With DFT (r2SCAN), we obtain for NbCoBe₄ [No. 191] a net moment of 0.15 μB/atom.

With DFT (PBE), we obtain for Mg₂PdO₄ [No. 74] a net moment of 0.00 μB/atom.

Calculations on RbDyZnTe3 [Cmcm] with DFT (r2SCAN) (remark: 4f moments left out) yield a net moment of 0.00 μB/atom.

Calculations on Co₇O₁₂ [No. 148] with r2SCAN+rVV10 yield a net moment of 0.16 μB/atom.

With r2SCAN+D4, we obtain for Sb₄TeSe₂ [No. 166] a net moment of 0.00 μB/atom.

Calculations on Bi2CoO2F4 [P-1] with r2SCAN+U yield a net moment of 0.00 μB/atom.

Calculations on lutetium tellurate (Lu₂TeO₆) [No. 14] with r2SCAN+rVV10 yield a net moment of 0.00 μB/atom.

Calculations on L12 LaPd₃ [No. 221] with DFT (r2SCAN) yield a net moment of 0.00 μB/atom.

Calculations on Tl₃SrInTe₃ [No. 42] with r2SCAN+rVV10 yield a net moment of 0.00 μB/atom.

Calculations on Eu₃HF₅ [No. 38] with DFT (r2SCAN) yield a net moment of 2.33 μB/atom.

With DFT (r2SCAN), we obtain for LiUOsO₆ [No. 146] a net moment of 0.00 μB/atom.

With r2SCAN+U, we obtain for K₂NiPdF₆ [No. 87] a net moment of 0.00 μB/atom.

Calculations on LuSb₂O₄Br [No. 123] with DFT (r2SCAN) yield a net moment of 0.00 μB/atom.

With DFT (PBE), we obtain for U₂Ir₃Zn₁₄ [No. 166] a net moment of 0.00 μB/atom.

Calculations on Gd2NiPt [Amm2] with DFT (r2SCAN) yield a net moment of 3.71 μB/atom.

Calculations on Y₂RuPd₃Si₄ [No. 115] with DFT (r2SCAN) yield a net moment of 0.00 μB/atom.

With DFT (PBE), we obtain for CsB₂F₇ [No. 113] a net moment of 0.00 μB/atom.

Calculations on Na2CdSnS4 [I-4] with HSEsol yield a net moment of 0.00 μB/atom.

Calculations on CsMgFeTe₃ [No. 63] with r2SCAN+rVV10 yield a net moment of 0.00 μB/atom.

Calculations on Rb₂Te₃ [No. 62] with r2SCAN+rVV10 yield a net moment of 0.00 μB/atom.

With r2SCAN+U, we obtain for Cs₂FeAlO₄ [No. 216] a net moment of 0.00 μB/atom.

Calculations on CrCO₃ [No. 12] with r2SCAN+U yield a net moment of 0.00 μB/atom.

With DFT (r2SCAN), we obtain for Ba2LaTaO6 [R-3] a net moment of 0.00 μB/atom.

Calculations on CeCoIn5 [P4/mmm] with DFT (PBE) yield a net moment of 0.13 μB/atom.

Calculations on EuCl2 [Fm-3m] with DFT (r2SCAN) yield a net moment of 2.33 μB/atom.

With DFT (r2SCAN), we obtain for Ag3Ta5S12 [Cm] a net moment of 0.00 μB/atom.

Calculations on CsLuMo₂O₈ [No. 49] with DFT (r2SCAN) yield a net moment of 0.00 μB/atom.

Calculations on Mn2Co2RhSb [P4mm] with DFT (r2SCAN) yield a net moment of 1.67 μB/atom.

Calculations on LiBa₂AlSi₂ [No. 25] with DFT (r2SCAN) yield a net moment of 0.00 μB/atom.

Calculations on hexagonal Ni₃In with DFT (PBE) yield a net moment of 0.14 μB/atom.

Calculations on CrRuP [No. 62] with DFT (r2SCAN) yield a net moment of 0.00 μB/atom.

With DFT (r2SCAN), we obtain for HfNF [No. 194] a net moment of 0.00 μB/atom.